HgPb₃Te₄ (#221) by PET-OMat-S (machine-learned potential) (remark: doubtful: the cell and its end members may not have kept one structure) → energy of mixing from PbTe and HgTe in the Fm-3m structure 21.69 meV/atom
Hg3PbTe4 (Pm-3m) by DFT-PBEsol (remark: doubtful: the cell and its end members may not have kept one structure) → energy of mixing from PbTe and HgTe in the Fm-3m structure 46.14 meV/atom